Formula & Symmetry & System & Method & Remark & Result \\
\hline
cubic ordered Mg$_{0.75}$Cd$_{0.25}$Te & P$\bar{4}$3m, cubic & point defect $\mathrm{Ca_{Cd}}$, an ordered alloy & r²SCAN+rVV10 & - & Bader charge of the Ca atom in charge state 0 1.47 e \\
otherwise H-passivated 4H-SiC(0001) surface with bilayer-high steps & - & reaction GeH4(g) → GeH3* + H* (dissociative adsorption) at two neighbouring atoms of a step's edge (bare C and bare C), 2.62 nm² cell & ωB97M-V//r²SCAN+rVV10 & not checked against measurements & adsorption energy before reaction, E(adsorbed) − E(separated) -0.28 eV; energy of the product relative to the separated reactants -4.13 eV \\
wurtzite-type ZnO with cadmium substituted on 8.33% of the cation sites & - & (0001) film at -1% biaxial strain, one quasi-random Zn44Cd4O48 cell, single domain & r²SCAN+rVV10 & not checked against measurements & elastic constant C$_{11}$ 203 GPa; elastic constant C$_{12}$ 134 GPa; elastic constant C$_{13}$ 122 GPa; elastic constant C$_{33}$ 230 GPa; elastic constant C$_{44}$ 32 GPa \\
monoclinic hafnium(IV) oxide & - & point defect $\mathrm{Os_{Hf}}$, charge +2, spin 1, about C1 symmetry, nucleus: O with 1 Os at 2.09 Å, 3 Hf at 2.22 to 2.30 Å and 2 O at 2.38 to 2.39 Å, 2.09 Å from the atom with the most spin & PBEsol on HSE06 geometries & - & ¹⁷O isotropic hyperfine coupling constant 0.33 MHz; ¹⁷O anisotropic HFCC A$_{aniso}$ (A∥ = A$_{iso}$ + 2A_aniso) 2.31 MHz; ¹⁷O quadrupolar coupling constant C$_Q$ -5.81 MHz; net spin within the atom's Voronoi cell 0.019 electrons \\
cubic aluminium antimonide & F$\bar{4}$3m, cubic & in shear on (111) along [1-10], other stresses relaxed & DFT (r2SCAN) & - & ε$_⊥$ (normal to the slip plane) at shear strain γ = 21% 0.1 %; ε$_⊥$ (normal to the slip plane) at shear strain γ = 24.5% -0.1 %; ε$_⊥$ (normal to the slip plane) at shear strain γ = 28% -0.4 %; ε$_⊥$ (normal to the slip plane) at shear strain γ = 31.5% -0.9 %; ε$_⊥$ (normal to the slip plane) at shear strain γ = 35% -1.6 % \\
beta-Si3N4 & P63/m & B on Si's site next to Si on N's site, on the N site with 3 Si neighbours at a mean 1.73 Å, net spin 1 μB at charge -1 and 0 μB at charge -2, in a metastable form at charge -2 & r²SCAN + one-dimensional multiphonon theory with HSE06 coupling & one charge is never the lowest (negative U); the same atoms are lower as another defect; such values missed their lab check badly, and real capture can be far faster & electron capture cross section by direct multiphonon emission at room temperature for the defect in charge state -1 7e-20 cm² \\
amorphous indium gallium zinc oxide with an atomic ratio of In:Ga:Zn = 1:1:4 & - & Zn atom (bonded to 4 O and 1 H; to 4 O without the defect; 1.71 Å from the defect) at an O vacancy with one H 3.0 Å away (charge -1; as H on metal; the missing O was bonded to 1 In and 2 Zn; the metals nearest to the vacant site are In at 1.5 Å, Zn at 1.7 Å, Zn at 2.6 Å, Ga at 3.1 Å and Zn at 3.1 Å) & HSE06 on r²SCAN geometries & such values missed their lab check; a learned potential made the glass; metals trap two of the electrons, and in HSE06 such forms are almost never as stable as charge +1; the sign means little, as η is near 1 & C_Q (e²qQ/h) of ⁶⁷Zn -11.6 MHz \\
cubic strontium titanium trioxide & Pm$\bar{3}$m, cubic & (111) cleavage, cubic perovskite structure, a cut that shares one atomic plane's atoms between the two sides, with O outermost on one side and Sr and O on the other & r²SCAN+rVV10 on r²SCAN geometries & not checked against measurements; in r2SCAN the structure is unstable, or nearly so, even before it's strained; may depend on the slab's thickness; this cut was chosen for its relaxed work, and a flat one may break fewer bonds & ideal work of separation W$_{sep}$ to create two unrelaxed surfaces 5.92 J m⁻² \\
SiO2 on Si(001) under 1.5% biaxial compression & - & O atom (bonded to 2 Si at 1.62 to 1.66 Å with an angle of 130°; 3.3 Å from the defect's centre; 0.8 Å into the amorphous SiO2 from the interface) at a Si dangling bond (backed by three Si) (charge 0; spin moment 1 μB; 0.9 Å into the Si from the interface) in a stack & r²SCAN ΔSCF on HSE06 geometries & atoms' shifts narrowly missed their lab check; one small model of the interface; the mean of any spin-split line & O 1s core-level shift relative to the same atom in the defect-free structure 0.00 eV \\
amorphous InGaZnO4 with 6.9 OH per nm² & - & N atom (in C4H12HfN2; bonded to 2 C and Hf, and to Ga of the surface) of the adsorbed product of the step O-H* + O-Hf(NMe2)3* → (O)2Hf(NMe2)2* + HNMe2 (earlier: Hf(NMe2)4 binds at O-H and loses NMe2 as HNMe2), coverage 0.86 per nm² & r²SCAN ΔSCF on r²SCAN+rVV10 geometries & its lab check passed, but had no case like this; one small patch, and a learned potential made the glass; the surface is metastable, as it has a lower form; the product may have lower forms & BE(N 1s) relative to E$_{vac}$ of the surface prior to adsorption (single-line experimental calibration) 403.15 eV \\
alpha-quartz silicon(IV) oxide & - & point defect $\mathrm{Tc_{Si}}$, net spin 1 μB at charge +2 and 2 μB at charge +1 & DFT (r2SCAN) & this method missed its lab check & (2+/1+) charge transition level above the VBM 0.11 eV; (2+/1+) charge transition level below the CBM 6.49 eV \\
S diffusion along the Σ27 (115)[1-10] symmetric tilt grain boundary in fcc Cu & - & - & DFT (r2SCAN) & this method missed its lab check & E$_m$ of the substitutional S–Cu vacancy pair along [1$\bar{1}$0] 0.62 eV; E$_m$ of the substitutional S–Cu vacancy pair along [55$\bar{2}$] 0.69 eV; energy barrier for S interstitial or interstitialcy migration along [1$\bar{1}$0] 0.35 eV; energy barrier for S interstitial or interstitialcy migration along [55$\bar{2}$] 1.30 eV \\
cobalt at a Σ7 (0001) twist boundary in hexagonal close-packed ruthenium & - & substituting for Ru, 0.75 solute atoms per nm² & r²SCAN + Landauer transport & this method missed its lab check on pure metals' clean boundaries; what a magnetic solute adds depends strongly on the functional; the functionals differ on the solute's moment; may not be converged & RA_doped − RA_clean 0 fΩ m²; specific resistance 0.627 fΩ m²; mean reflection coefficient for electrons 51.4 %; conductance per area from the Landauer formula 0.8193 ×10¹⁵ S/m² \\
amorphous HfAl2O5 & - & reaction Al-O + H2 → Al-H + H-O of one molecule with one Al-O bond, lowest found in a search over such bonds & rev-vdW-DF2 on r²SCAN+rVV10 geometries & barely checked against measurements; a learned potential made the glass; probably about 0.2 eV too low, to judge by coupled cluster on molecules; the search is unsure in glasses with a metal; includes a lasting rearrangement of the glass & transition state energy E$_{TS}$ (referenced to the free gas and pristine glass) 0.97 eV \\
wurtzite gallium mononitride & - & $\mathrm{Li_{i}}$–$\mathrm{Ca_{Ga}}$ complex, in its lowest form at each charge & DFT (r2SCAN) & not checked against measurements & relaxation volume (charge state +1, electron reservoir at the VBM) 14.8 Å³; charge-state +1 relaxation volume, Fermi level pinned to the conduction band edge 20.5 Å³; sensitivity of the defect formation energy to biaxial tensile strain in the (001) plane, charge state +1, electron chemical potential at the VBM -357 meV/%; dE_f/dε for uniaxial stress ∥ [100] (ε > 0 in tension, q = +1, E$_F$ = E$_{VBM}$, min. over orientations) -128 meV/%; upper limit over orientations of the formation energy vs. tensile strain slope, uniaxial stress along [100], charge +1, Fermi energy at the valence band edge -105 meV/% \\
substitutional Sc atom in the top layer of Pt(111) & - & - & rev-vdW-DF2 & this method missed its lab check on pure metals & Sc_Pt defect formation energy with chemical potentials from solid Sc and solid Pt -3.94 eV; energy change on moving the impurity to this site from an equivalent site 4.6 Å below the surface 0.34 eV \\
SiO$_2$/Si$_{0.25}$Ge$_{0.75}$(001) with the substrate at its relaxed lattice constant & - & Ge atom (bonded to 1 F at 1.75 Å, 1 Si at 2.45 Å and 2 Ge at 2.47 to 2.50 Å; bonded to the added F; 0.5 Å into the Si0.25Ge0.75 from the interface) at a Ge dangling bond (backed by two Ge and one Si) with added F (charge 0; 0.2 Å into the amorphous SiO2 from the interface) in a stack & PBEsol ΔSCF on HSE06 geometries & atoms' shifts narrowly missed their lab check; one small model of the interface; the alloy is an ordered stand-in & E$_B$(Ge 2p) − ⟨E$_B$⟩(Ge 2p inside defect-free Si$_{0.25}$Ge$_{0.75}$) 0.71 eV; initial-state (IS) core-level shift ΔE$_{IS}$ of Ge 2p, with the mean binding energy inside the defect-free Si$_{0.25}$Ge$_{0.75}$ taken as zero 0.29 eV; final-state shift ΔE$_{fin}$(Ge 2p) relative to the defect-free Si$_{0.25}$Ge$_{0.75}$ interior mean 0.42 eV \\
the aqueous cleavage of the Hf-O bond of HfF3-OHf(OH)3 (a cluster model of HfO2) by H2O2 (keeping its O-O bond) & - & 3 further explicit waters, etchant at 1 mol/L, a path on which the metal first binds the new group & PBE0-D3(BJ)/SMD//B3LYP-D4 & this method missed its lab check; the change with temperature is unreliable; the metal has fewer neighbors than in many solids, so may react far more easily than its film; the metal may hold too few waters; ωB97M-V's barriers on metals are below measured ones; forms with a further bridge, which can be much lower, were left out & common logarithm of the transition-state theory (TST) rate per bond per second in 1 molar etchant at 80 °C 4.5 \\
a-InGaO (In:Ga = 1:2) & - & In atom (bonded to 7 O; 3.56 Å from the defect) at an O vacancy (charge +2; the missing O was bonded to 2 Ga; nearest metals Ga at 2.2 Å, Ga at 2.7 Å, Ga at 2.9 Å, In at 3.4 Å and In at 3.5 Å) & LAK on r²SCAN geometries & such values missed their lab check, which had only other elements; a learned potential made the glass & ¹¹⁵In quadrupolar coupling constant C_Q -52 MHz \\
zinc-blende InP & F-43m & Be on In's site next to O on P's site, charge +2, Cs symmetry, local vibrational mode: the 6th highest of 8 found about its light atoms & DFT (r2SCAN) & - & Δω$_{harm}$ (¹⁶O → ¹⁸O at the defect O) -1.7 cm⁻¹ \\
gas-phase insertion pathway from VOCl$_3$ + SiF$_2$ to VO(SiClF$_2$)Cl$_2$ & - & - & transition-state theory with Eckart tunneling on ωB97M-V//ωB97X-D3(BJ) & this method missed its lab check on rates; may be far slower at low pressure & log10(k$_∞$/cm³ molecule⁻¹ s⁻¹) at 100 °C -16.0; log10(k$_∞$/cm³ molecule⁻¹ s⁻¹) at 200 °C -15.6; log10(k$_∞$/cm³ molecule⁻¹ s⁻¹) at 300 °C -15.3; log10(k$_∞$/cm³ molecule⁻¹ s⁻¹) at 400 °C -15.1 \\
diamond (carbon) & - & point defect $\mathrm{Fe_{i}}$, charge +2, no free-carrier scattering & r²SCAN + T-matrix and Boltzmann transport & this method missed its lab check on dopants that give free carriers & lattice thermal conductivity at room temperature for a defect concentration of 1 × 10¹⁷ cm⁻³ 2300 W/(m·K); lattice thermal conductivity (LTC) with 1 × 10^18 defects/cm^3 at room temperature 2040 W/(m·K); phonon thermal conductivity at room temperature and a defect density of 1 × 10¹⁹ cm⁻³ 1140 W/(m·K); phonon thermal conductivity at room temperature and a defect density of 1 × 10²⁰ cm⁻³ 343 W/(m·K) \\
binding of C$_2$O$_4$²⁻ to [Fe(C$_2$O$_4$)(H$_2$O)$_4$] in water to give [Fe(C$_2$O$_4$)$_2$(H$_2$O)$_2$]²⁻ and 2 H$_2$O & - & ligand, in any protonation state: oxalate & ωB97M-V/SMD//B3LYP-D4 with 12 explicit outer waters & this method missed its lab check; the method's mean absolute error on like measurements is 2.5 log units & log10 K$_{assoc}$ at T = 25 °C 3.5; Δ$_r$G° at 25 °C -20.0 kJ/mol \\
Si$_{0.5}$Ge$_{0.5}$(100) with OH at each dimer's Si site and H at its Ge site, arranged on alternate sides of the dimer row & - & band of the symmetric Hf-Cl stretch of Cl bonded to Hf (one mode per cell) at the reacting site after the step O-H* + HfCl4 → O-HfCl3* + HCl, 1.2 nm² cell & rev-vdW-DF2 & one random arrangement of the alloy; the product may have lower forms & ⟨d⟩ of the stretching bonds 2.339 Å \\